{"compound": "α-cristobalite SiO2(101) with 4.9 OCH3 per nm²", "system": "etch step (*O)3Si(OCH3) + H2O(g) → (*O)2Si(OCH3)(OH) + *OH (H2O breaking the Si-O back bond), 1.63 nm² cell", "method": "HSE06-D3(BJ)//r2SCAN+rVV10 with a CCSD(T) cluster correction", "remark": "r2SCAN+rVV10 missed its lab check on barriers", "forward barrier from the adsorbed state [eV]": 1.95, "barrier height relative to the separated reactants [eV]": 1.58, "reverse activation barrier [eV]": 1.20}
{"compound": "otherwise Cl-covered Ge(001)-2×1", "system": "reaction SiH3Cl(g) → SiH2Cl* + H* (dissociative adsorption) at the two atoms of one dimer (bare Ge and bare Ge), 2.56 nm² cell", "method": "RPBE//r2SCAN+rVV10", "remark": "r2SCAN+rVV10 missed its lab check on barriers", "Ea (relative to the adsorbed state) [eV]": 0.69, "transition state energy with respect to the isolated reactants [eV]": 0.70, "barrier for the reverse reaction [eV]": 1.47}